Calculated properties

According to DFT-r2SCAN, a neutral As-on-Sb antisite (site 2 of 4) in Ga7BAs4Sb4 (P1) (32-atom cell, from the pure elements) has a formation enthalpy of -0.36 eV.

According to r2SCAN+D3(BJ), a neutral copper-site vacancy ($\mathrm{v_{Cu}}$) in A-site-ordered perovskite Cu$_3$O$_{12}$V$_4$Y (40-atom cell, from the pure elements) (remark: doubtful: it includes the strain energy of another functional's geometry) has a formation enthalpy of 0.44 eV.

At the DFT-r2SCAN level, a neutral Pt vacancy (site 1 of 3) in La4Pt3Cu (Pmm2) (32-atom cell) shows an average nearest-neighbor outward relaxation at the defect site of 0.044 Å and a largest host-atom relaxation distance of 0.104 Å.

According to DFT-PBEsol, AuNi$_2$Zn (I4/mmm) has a calculated bandgap energy of 0.00 eV.

At the DFT-HSE06 level, the (001) surface of UB12 (Fm-3m) (11.1 Å film) (remark: doubtful: it includes the strain energy of another functional's geometry) shows a surface formation energy of 4.22 J/m2.

According to DFT-r2SCAN, a (001)-oriented surface of cementite-type CCr$_3$ (6.7 Å film) has a surface formation energy of 3.00 J/m2.

According to DFT-r2SCAN, Al$_6$FeZn$_2$ (P-62m) has a N(E) within ~0.4 eV of E$_F$ of 0.377 states/eV per atom.

At the MGGAC level, a neutral phosphorus-site vacancy ($\mathrm{V_{P}}$) (site 4 of 4) in CoFe$_3$P$_4$ (Pm) (32-atom cell) (remark: doubtful) shows a N(E) within ~0.4 eV of E$_F$ of 0.398 states/eV per atom, a spin polarization around the Fermi energy of -33.43 %, a net μ$_{spin}$ per cell of 8.351 Bohr magnetons and a largest single-site spin moment (m$_{max}$) of 1.671 Bohr magnetons.

According to DFT-r2SCAN, a (100)-oriented surface of CN$_2$NbTi$_2$ (I4mm) (4.6 Å film) has a surface formation energy of 3.18 J/m2.

According to mBJ, zinc at the silver position ($\mathrm{Zn_{Ag}}$) in Ag$_2$F$_6$Pt (R-3) (1 in 8) has a net μ$_{spin}$ per cell of 1 Bohr magnetons and a largest single-site spin moment (m$_{max}$) of 0.218 Bohr magnetons.

At the DFT-HSE06 level, the (010) surface of Li3AlGa2O6 (Cm) (4.6 Å film) shows a surface formation energy of 0.89 J/m2.

At the BLYP level, a (10-11)-oriented surface of Co$_2$Sn$_4$Zn (R-3m) (10.8 Å film) (remark: doubtful: it includes the strain energy of another functional's geometry) shows a surface formation energy of 0.50 J/m2.

At the DFT-r2SCAN level, a neutral tellurium-site vacancy ($\mathrm{V_{Te}}$) (site 3 of 5) in Cd$_4$Mg$_2$SeTe$_5$ (Pmm2) (24-atom cell) shows an average nearest-neighbor outward relaxation at the defect site of -0.123 Å and a largest host-atom relaxation distance of 0.995 Å.

At the optPBE-vdW level, selenium at the sulfur position ($\mathrm{Se_{S}}$) (site 3 of 4) in Ag$_2$AlS$_4$Sb (P1) (1 in 16) shows a calculated largest energy gap near the Fermi level of 1.150 eV and a calculated E$_{gap}$ (HOMO-LUMO) of 1.150 eV.

According to DFT-HSE06, the (100) surface of Sc5In2Al (I4/mmm) (11.1 Å film) has a calculated bandgap energy of 0.00 eV.

At the DFT-r2SCAN level, a neutral nitrogen-site vacancy ($\mathrm{V_{N}}$) (site 5 of 8) in ordered YSc$_{0.75}$In$_{0.25}$N$_2$ (R3m) (48-atom cell) shows a calculated largest energy gap near the Fermi level of 0.891 eV and a calculated E$_{gap}$ (HOMO-LUMO) of 0.000 eV.

At the MACE-MPA-0 (machine-learned potential) level, BiC$_2$SnY$_4$ (P-6m2) shows an average volume per atom of 22.8 Å^3/atom.

According to DFT-r2SCAN, GaPtZr (P6$_3$/mmc) has a unit-cell parameter a of 4.468 Å and a unit-cell edge length c of 5.939 Å.

At the r2SCAN+rVV10 level, Co$_2$MnTa (Fm-3m) shows a ΔH$_f$ of -0.32 eV atom⁻¹.

At the DFT-r2SCAN level, selenium at the arsenic position ($\mathrm{Se_{As}}$) (next to 4 Al) in ordered Ga$_{0.6}$Al$_{0.4}$As$_{0.6}$Sb$_{0.4}$ (C2) (1 in 9) shows a unit-cell parameter a of 5.908 Å, a lattice parameter b of 29.18 Å, a unit-cell edge length c of 4.166 Å, an average of the 4 shortest interatomic distances from the doping site of 2.588 Å and a per-atom volume change ΔV/V$_0$ of 1.080 %.

According to HISS, the (11-20) surface of PdZnF6 (R-3) (5.0 Å film) has a calculated minimum direct band gap of 4.511 eV.

At the DFT-r2SCAN level, a neutral Y vacancy in La2YLu3O9 (P3m1) (60-atom cell) (remark: doubtful) shows a net μ$_{spin}$ per cell of 3 Bohr magnetons.

At the HISS level, a (110)-oriented surface of CuLaMgZn (F-43m) (7.3 Å film) shows a N(E) within ~0.2 eV of E$_F$ of 0.682 states/eV per atom.

According to DFT-r2SCAN, a neutral Te-on-Hg antisite (next to 1 Se and 3 Te) in Cd4Hg2SeTe5 (P3m1) (36-atom cell, from the pure elements) has a formation enthalpy of 1.66 eV.